| formula | case | method | remark | net areal density of Ir atoms added per cycle at 200 °C [atoms/nm²] |
|---|---|---|---|---|
| thermal Ir ALD process (precursor: (1,5-cyclooctadiene)(ethylcyclopentadienyl)iridium(I), reactants: O2 then H2, substrate: Ir(100)) | doses: 10 Pa for 2 s then 100 Pa for 10 s then 100 Pa for 10 s, with 5 s purges, cod: 1,5-cyclooctadiene | a mean-field microkinetic model on r²SCAN+rVV10//rev-vdW-DF2 (worse than guessing on published processes) | this model missed its lab check; the model has no sink for the precursor's carbon, so any that stays limits growth; no growth of Ir; that may be false, as this functional puts deposition too far uphill | 0.00 |